Computed values

DLPNO-CCSD(T)/CBS//B3LYP-D4 plus ωB97M-V/SMD solvation with no outer waters run on the aqueous equilibrium [VO(OH)3] + C2H5NO2 ⇌ [VO2(C2H4NO2)(H2O)] + H2O, ligand, in any protonation state: glycinate (remark: not checked against measurements, and ωB97M-V/SMD's mean absolute error on binding constants is 8.1 log units; a large T1 diagnostic) finished: decimal logarithm of the equilibrium constant K at 25 °C = 8.3
r2SCAN ΔSCF on r2SCAN+rVV10 geometries run on bare bixbyite Y2O3(111), surface O atom (bonded to 3 Y, and to Mo of the adsorbate; 0.1 Å below the adsorbate-free surface's top heavy atom; one of 2 alike) beside reacted MoO2Cl2 (split into ClMoO2 (on O and Y) and Cl (on Y)), coverage 0.52 per nm² (remark: its lab check passed, but had no case like this; other products may be lower) finished: EB(O 1s) (adsorbate-free surface E_vac = 0, calibrated to one experimental line) = 534.58 eV, O 1s core-level shift with respect to the substrate line = 0.77 eV, initial-state O 1s chemical shift referenced to the substrate signal = 0.84 eV, final-state (screening) contribution to the O 1s binding energy shift from the substrate line = -0.07 eV
r2SCAN run on alpha-quartz silica (P3_221, no. 154), (S_O + Na_i) complex, charge state -1 (remark: such values missed their lab check; the frozen core may make Si's shifts 10 to 20% too large) finished: initial-state shift in Si 2p core-electron binding energy (ΔCEBE) from its perfect-crystal value, for a single atom 2.0 Å from the defect center = -1.74 eV, initial-state shift in Si 2p core-electron binding energy (ΔCEBE) from its perfect-crystal value, for a single atom 3.1 Å from the defect center = -1.57 eV, initial-state shift in Si 2p core-electron binding energy (ΔCEBE) from its perfect-crystal value, for a single atom 4.4 Å from the defect center = -1.10 eV, initial-state shift in Si 2p core-electron binding energy (ΔCEBE) from its perfect-crystal value, for a single atom 4.6 Å from the defect center = -0.15 eV
r2SCAN run on twofold-coordinated N with a dangling bond (bonded to two Si) near the Si2N2O/Si(001) interface, 0.9 Å into the amorphous Si2N2O from interface 1, total charge -1, reaction: N-H + H in a bond of the channel → bare N + H2 (remark: one path at one site in one model; the bonds that change differ from those named; not checked against measurements) finished: activation energy of the forward reaction = 1.46 eV, activation energy of the reverse reaction = 0.88 eV, reaction energy = 0.58 eV
DD-RSH-CAM run on rhombohedral aluminum fluoride, O_F defect finished: dNN(O–Al) at q = +1 = 2.05 Å, off-center displacement of O (charge state +1) = 0.01 Å, dNN(O–Al) at q = 0 = 1.84 Å, off-center displacement of O (charge state 0) = 0.08 Å, dNN(O–Al) at q = -1 = 1.67 Å, off-center displacement of O (charge state -1) = 0.09 Å
ωB97M-V//PBE0-D3(BJ) run on the gas-phase reaction Te(tBu)2 + H2O → Te(tBu)(OH) + isobutane (remark: not checked against measurements) finished: enthalpy of reaction at 298 K = 13.2 kJ mol⁻¹, ΔG (298 K, 1 bar) = 3 kJ mol⁻¹, ΔG (500 K, 1 bar) = -5 kJ mol⁻¹, ΔG (700 K, 1 bar) = -12 kJ mol⁻¹
r2SCAN+rVV10 run on a free-standing (111) film of 5 cation layers cut from cubic (Fm-3m) HfO2, at +1.5% biaxial strain, bare, held to its symmetry (remark: not checked against measurements; keeps its phase only while its symmetry is held) finished: mean cation q_Bader (cation layer 1 from the surface, two-face average) = 2.68 e, mean cation q_Bader (cation layer 2 from the surface, two-face average) = 2.70 e, mean cation q_Bader (cation layer 3 from the surface, two-face average) = 2.71 e
scalar-relativistic Hartree-Fock run on Si–Ca pair (neutral atoms, isolated), lowest state found, classical two-body scattering using the repulsive portion of V(R), COM collision energy (remark: not checked against measurements) finished: momentum-transfer cross section at 100 eV = 3.44 Å², momentum-transfer cross section at 300 eV = 1.87 Å², momentum-transfer cross section at 1000 eV = 0.796 Å², momentum-transfer cross section at 3000 eV = 0.345 Å²